First-principles data

Task: estimate the HSE06 on r²SCAN geometries result for an O atom (bonded to 3 In and 1 Ga; 2.75 Å from the defect) at an O vacancy (charge +2; the missing O was bonded to 2 In and 1 Ga; nearest metals Ga at 2.0 Å, In at 2.3 Å, In at 2.5 Å, Ga at 2.7 Å and In at 3.0 Å) in amorphous In-Ga oxide (In:Ga = 2:1) (remark: such values missed their lab check; a learned potential made the glass; the sign means little, as η is near 1).
Answer: C_Q (e²qQ/h) of ¹⁷O 2.74 MHz

Task: estimate the r²SCAN molecular dynamics result for the recoil ejection of SiH from the surface of initially bare Si(111), with adatoms and rest atoms (2×2), then modified (added H: 1.3 per nm²) (T = 0 K, supercell area 1.54 nm², one trajectory following a 9.114 eV outward normal recoil of the whole SiH species, with its Si atom 1.49 Å deeper than the topmost atom and 3 Si–Si bonds to the surface).
Answer: normal kinetic energy of SiH at 7.05 fs 8.09 eV, normal kinetic energy of SiH at 14.73 fs 5.67 eV, normal kinetic energy of SiH at 23.81 fs 3.42 eV, normal kinetic energy of SiH at 35.09 fs 2.17 eV, normal kinetic energy of SiH at 50.49 fs 1.30 eV and normal kinetic energy of SiH at 70.29 fs 0.71 eV

Q: What does HSE06 give for Rh in an interstitial position in α-alumina (No. 167) (charge +1, spin 1, about S6 symmetry, nucleus: Al with 6 O at 1.82 to 2.09 Å and 1 Rh at 2.24 Å, 2.24 Å from the atom with the most spin, mean of 2 alike) (remark: the isotropic part lacks core polarization)?
A: The a$_{iso}$(²⁷Al) is -16.2 MHz and the ²⁷Al anisotropic hyperfine constant b (A∥ = a + 2b) is 0.73 MHz.

Task: estimate the PBEsol on r²SCAN+rVV10 geometries result for Be_Ga at the 180° (21-30) domain wall in wurtzite GaN (IDB* wall with one kink per 2.5 unit cells, moving by kink propagation, q = -1, wall area per defect 87 Å²) (remark: not checked against measurements; uncorrected for its images' field, which can attract the wall).
Answer: trapping energy of the defect at the domain wall, positive if attractive 0.128 eV and magnitude of the defect energy difference between the two domains 0.000 eV

Q: What does optB88-vdW//rev-vdW-DF2 give for the reaction NiCp(NO)* → Ni(NO)* + (Cp)* on Si-terminated NiSi2(111) precovered with 5.2 I per nm² (surface cell area 1.15 nm²) (remark: the same calculation in rev-vdW-DF2 missed its lab check on clean surfaces' barriers; it binds differently on the clean surface)?
A: The transition-state destabilization relative to the clean surface, both energies referenced to the gas (positive = less stable) is 1.37 eV.

Task: estimate the r2SCAN result for P trapped at a vacancy of Ta in cubic tantalum carbide (No. 225) (P at a site neighboring 3 C) (remark: rough, from a coarse k-mesh).
Answer: relaxation volume -0.5 Å³

Task: estimate the rev-vdW-DF2//r²SCAN+rVV10 result for the reaction As4(g) → As4* (adsorption of a growth species) on bare GaAs(111)A-(2×2) (1.66 nm² surface cell) (remark: not checked against measurements).
Answer: adsorption energy (negative values indicate binding) -0.59 eV

Q: What does r²SCAN+rVV10//rev-vdW-DF2 give for the reaction NH* + O* → OH* + N* on Co/Si-terminated CoSi2(110) (remark: not checked against measurements)?
A: The ΔE$_r$ (each adsorbed species calculated separately) is 1.46 eV.

Task: estimate the PBEsol on rescaled r²SCAN geometries result for the Ti-F pair (Ti on Ru's site and F off-centre on a vacant Ru site) in hexagonal ruthenium (No. 194) (96 atoms in the defect-free supercell) (remark: the same calculation in r2SCAN missed its lab check on indium's pairs in Cu and Ag; may include binding to the vacancy beside F; the interaction reaches far, so further shells and periodic images may matter).
Answer: binding energy of the lowest-energy configuration found (positive = attractive) 0.963 eV

Task: estimate the rev-vdW-DF2 result for the reaction Ni(C2H4)Cl* → NiCl* + C2H4* on Al-terminated Ni2Al3(10-11) (remark: this method puts whole depositions too far uphill; a bond is so stretched that an adsorbate may be little more than its pieces).
Answer: ΔE$_r$ (each adsorbed species calculated separately) -0.45 eV

Q: What does PBEsol ΔSCF on r²SCAN geometries give for a Ta atom (bonded to 6 N at 2.15 to 2.29 Å; 2.0 Å into the electrode from the electrode's outer plane) in a stack of amorphous Al2O3 between TaN(001) electrodes (remark: atoms' shifts narrowly missed their lab check; one small model of the interface; the stack has a lower, rebuilt form)?
A: The E$_B$^F(Ta 4f, solid) − E$_B$^V(Ta 4f, TaF$_5$ gas) is -11.66 eV, the Ta 4f core-level shift relative to the mean binding energy inside the electrode is -0.32 eV, the initial-state (IS) term of the Ta 4f core-level shift (CLS) with the mean line inside the electrode set to zero is -0.48 eV and the screening part of the Ta 4f XPS chemical shift, measured from the mean peak position inside the electrode is 0.16 eV.

Task: estimate the r2SCAN result for C trapped at a vacancy of Ta in trigonal ditantalum nitride (No. 162) (C coordinated to 5 Ta, host N in off-lattice positions).
Answer: partial charge on carbon from Bader analysis -1.78 e and volume of the C atom's Bader basin 12.6 Å³